First-principles data

At the r2SCAN+rVV10 level, C14H12ClNO3 [P-1] shows an average Bader volume per C atom of 9.3 Å^3, an average Bader volume per H atom of 5.8 Å^3, an average Bader volume per O atom of 16.4 Å^3, an average Bader volume per N atom of 13.8 Å^3 and an average Bader volume per Cl atom of 30.2 Å^3.
According to r²SCAN, Sr(BH4)2 (strontium tetrahydroborate) [Pbcn, no. 60] has an average Bader volume per Sr atom of 18.4 Å^3, an average Bader volume per B atom of 3.8 Å^3 and an average Bader volume per H atom of 10.5 Å^3.
At the r2SCAN+rVV10 level, C3H6NNaO4 [P21/c, no. 14] shows an average Bader volume per Na atom of 8.4 Å^3, an average Bader volume per C atom of 7.0 Å^3, an average Bader volume per O atom of 15.8 Å^3, an average Bader volume per N atom of 12.5 Å^3 and an average Bader volume per H atom of 3.7 Å^3.
At the r²SCAN level, Al11Mg [P6/mmm, no. 191] shows an average Bader volume per Mg atom of 6.7 Å^3 and an average Bader volume per Al atom of 17.7 Å^3.
According to r²SCAN, In7Pt4Ba3 [C2/m, no. 12] has an average Bader volume per Ba atom of 25.2 Å^3, an average Bader volume per Pt atom of 28.6 Å^3 and an average Bader volume per In atom of 23.1 Å^3.
At the r2SCAN+rVV10 level, Pd4Sr3Sb4 [Pmmm, no. 47] shows an average Bader volume per Sr atom of 19.5 Å^3, an average Bader volume per Pd atom of 24.7 Å^3 and an average Bader volume per Sb atom of 29.7 Å^3.
According to r²SCAN, Ga4Ru3Y2 [Fmmm, no. 69] has an average Bader volume per Y atom of 15.4 Å^3, an average Bader volume per Ru atom of 18.7 Å^3 and an average Bader volume per Ga atom of 18.6 Å^3.
According to r2SCAN+rVV10, CuLaTe2 [P21/c, no. 14] has an average Bader volume per La atom of 23.7 Å^3, an average Bader volume per Cu atom of 16.0 Å^3 and an average Bader volume per Te atom of 37.7 Å^3.
At the r²SCAN level, LaScO3 [P63/mmc] shows an average Bader volume per La atom of 17.9 Å^3, an average Bader volume per Sc atom of 9.8 Å^3 and an average Bader volume per O atom of 15.9 Å^3.
According to r2SCAN+rVV10, CuCsSb2Cl8 [P-1, no. 2] has an average Bader volume per Cs atom of 37.8 Å^3, an average Bader volume per Cu atom of 20.3 Å^3, an average Bader volume per Sb atom of 21.0 Å^3 and an average Bader volume per Cl atom of 31.8 Å^3.
According to r2SCAN+rVV10, RbIBr3 [Pmmn] has an average Bader volume per Rb atom of 30.0 Å^3, an average Bader volume per I atom of 32.9 Å^3 and an average Bader volume per Br atom of 38.7 Å^3.
At the r²SCAN level, FeLaSi2 [Cmcm, no. 63] shows an average Bader volume per La atom of 21.1 Å^3, an average Bader volume per Fe atom of 14.0 Å^3 and an average Bader volume per Si atom of 19.6 Å^3.
At the r2SCAN+rVV10 level, Cs2NaInI6 [Fm-3m] shows an average Bader volume per Cs atom of 43.2 Å^3, an average Bader volume per Na atom of 9.5 Å^3, an average Bader volume per In atom of 17.1 Å^3 and an average Bader volume per I atom of 52.2 Å^3.
At the r²SCAN level, GaCo5Sc6 [Immm, no. 71] shows an average Bader volume per Sc atom of 11.0 Å^3, an average Bader volume per Co atom of 21.1 Å^3 and an average Bader volume per Ga atom of 24.0 Å^3.
According to r²SCAN, Ru4FeHf3 [P4/mmm, no. 123] has an average Bader volume per Hf atom of 12.6 Å^3, an average Bader volume per Fe atom of 11.4 Å^3 and an average Bader volume per Ru atom of 19.7 Å^3.
At the r²SCAN level, CaSrGe3 [Cmcm, no. 63] shows an average Bader volume per Sr atom of 20.3 Å^3, an average Bader volume per Ca atom of 15.1 Å^3 and an average Bader volume per Ge atom of 30.7 Å^3.
At the r²SCAN level, Sr2Ag2Sn3 [C2/m] shows an average Bader volume per Sr atom of 21.1 Å^3, an average Bader volume per Ag atom of 26.6 Å^3 and an average Bader volume per Sn atom of 32.1 Å^3.
According to r²SCAN, SnCuV2 [P4/mmm, no. 123] has an average Bader volume per V atom of 12.5 Å^3, an average Bader volume per Cu atom of 15.2 Å^3 and an average Bader volume per Sn atom of 20.9 Å^3.
According to r²SCAN, AlGa2Au3 [Pmmn, no. 59] has an average Bader volume per Au atom of 23.3 Å^3, an average Bader volume per Ga atom of 13.5 Å^3 and an average Bader volume per Al atom of 7.1 Å^3.
According to r2SCAN+U, CsRb2NpF8 [I-4m2] has an average Bader volume per Cs atom of 33.7 Å^3, an average Bader volume per Rb atom of 26.2 Å^3, an average Bader volume per Np atom of 14.2 Å^3 and an average Bader volume per F atom of 15.7 Å^3.
According to r2SCAN+U, Ce2Rb5Cl12 [C2/m, no. 12] has an average Bader volume per Rb atom of 28.8 Å^3, an average Bader volume per Ce atom of 18.2 Å^3 and an average Bader volume per Cl atom of 32.8 Å^3.
At the r²SCAN level, LaNiAu2 [Cmcm] shows an average Bader volume per La atom of 20.3 Å^3, an average Bader volume per Ni atom of 13.1 Å^3 and an average Bader volume per Au atom of 22.7 Å^3.
At the r2SCAN+rVV10 level, NpCe2Tl3S6 [C2/m, no. 12] shows an average Bader volume per Tl atom of 30.8 Å^3, an average Bader volume per Ce atom of 20.5 Å^3, an average Bader volume per Np atom of 21.1 Å^3 and an average Bader volume per S atom of 29.8 Å^3.
According to r²SCAN, GeIrSe [P21/c] has an average Bader volume per Ge atom of 14.9 Å^3, an average Bader volume per Ir atom of 18.9 Å^3 and an average Bader volume per Se atom of 20.6 Å^3.